First-principles data

According to r2SCAN and r2SCAN+rVV10, TlYTe2 [R-3m] has a static ε_r of 19.7.
At the r²SCAN level, BaLaGa3O7 [Cmm2, #35] (remark: signs depend on the cell's orientation) shows a piezoelectric constant e15 of -0.32 C/m², a piezoelectric constant e24 of 0.48 C/m², a piezoelectric constant e31 of 0.06 C/m², a piezoelectric constant e32 of 0.31 C/m² and a piezoelectric constant e33 of 0.32 C/m².